Computed values

Task: estimate the r²SCAN+rVV10 result for a configurationally random alloy of AgIn$_{0.65}$Al$_{0.35}$Te$_2$ in I$\bar{4}$2d, tetragonal.
Answer: volume per atom 32.3 A^3/atom

Task: estimate the r²SCAN result for a (0001) slab of hexagonal TiNbGaC in P$\bar{6}$m2, hexagonal (terminated by Ga over Ti and, on the other side, terminated by Ti over C).
Answer: mean surface energy γ 2.31 J m-2 and half the trace of the mean surface stress tensor (tensile positive) 1.5 N/m

Task: estimate the HSE result for a (010) slab of monoclinic BaBOF$_3$ in P2$_1$/c, monoclinic (terminated by F over B, from the bulk band edges).
Answer: CBM depth below vacuum 1.95 eV

Task: estimate the r²SCAN with HSE06 band edges result for Cl on O's site in BaCO3 in Pmmn (site 4e at 0.25 0.55 0.63) (remark: further charges may be stable).
Answer: no. of unpaired electrons for defect charge +1 0.00, no. of unpaired electrons for defect charge 0 1 and no. of unpaired electrons for defect charge -1 0.00

Q: What does r²SCAN+rVV10 give for a (10$\bar{1}$) slab of monoclinic BaSeF in C2/m, monoclinic (terminated by Ba over Se)?
A: The surface energy σ is 0.60 J m-2.

Task: estimate the r²SCAN result for a self-trapped hole in HgBeSe2 in Pna21 (remark: no self-trapped carrier was found).
Answer: polaron self-trapping energy 0.00 eV

Task: estimate the r²SCAN+U result for the (10-1) surface of Na4CoO4 in P-1 (ending in Na over NaO).
Answer: surface energy σ 0.55 J m-2

Q: What does r²SCAN+rVV10 give for orthorhombic C$_{12}$H$_{12}$DyNaO$_{12}$ in C222$_1$, orthorhombic?
A: The E$_{exf}$ (unrelaxed layer) is 245.7 meV/Å^2, the d$_{interlayer}$ (bulk) is 15.14 angstrom and the shortest interlayer contact is 1.59 angstrom.

Task: estimate the r²SCAN+rVV10 result for the (001) surface of C7H8BNO2 in P212121 (ending in H over CH, H, H, CO, H, BO, C, HN and CH).
Answer: half the trace of the surface stress tensor (tensile positive) 0.0 N/m

Q: What does r²SCAN+rVV10 with HSE06 band edges give for Zn on Te's site in Mg2ZnTe3 in Cc (site 4a at 0.38 0.08 0.14)?
A: The (-/2-) level relative to the valence band maximum is 2.64 eV and the (-/2-) level's depth below the conduction band minimum is 0.29 eV.

Q: What does r²SCAN give for a (311) slab of rocksalt chromium(III) nitride in Fm$\bar{3}$m, cubic (terminated by half a plane of N over Cr)?
A: The Δz of surface N (positive away from the slab center) is -0.13 angstrom.

Task: estimate the r²SCAN+rVV10 with HSE06 band edges result for a samarium-for-silver substitution in tetragonal AgMg$_2$InTe$_4$ in I$\bar{4}$2m, tetragonal (remark: further charges may be stable).
Answer: non-4f unpaired-electron count for net charge +2 0.00, non-4f unpaired-electron count for net charge +1 1 and non-4f unpaired-electron count for net charge 0 0.00

Task: estimate the RPA+ on HSE06's orbitals result for copper hopping between interstitial positions in AlAs (aluminium arsenide) (zinc-blende, 1+ charge state).
Answer: migration energy E$_m$ for 3D transport 0.38 eV

Q: What does r²SCAN with HSE06 band edges give for Si on Al's site in La3ZnAlS7 in P63 (in the growth that favours it most)?
A: The defect formation energy ΔH$_D$,q (q = +1, E$_F$ = E$_V$) is -1.80 eV and the defect formation energy ΔH$_D$,q (q = -1, E$_F$ = E$_V$) is 3.71 eV.

Q: What does r²SCAN+rVV10 with HSE06 band edges give for O_N in C4H5AgN2 in P2_1/c, No. 14 (on the 4e position, fractional coordinates 0.34, 0.75, 0.36) (remark: further charges may be stable)?
A: The (+/-) level relative to the valence band maximum is 2.44 eV and the (+/-) level's depth below the conduction band minimum is 2.14 eV.

Q: What does r²SCAN give for a (110) slab of tetragonal KNa$_2$BN$_2$ in I4/mmm, tetragonal (terminated by half a plane of Na over KBN$_2$, from the bulk band edges)?
A: The CBM depth below vacuum is -0.57 eV.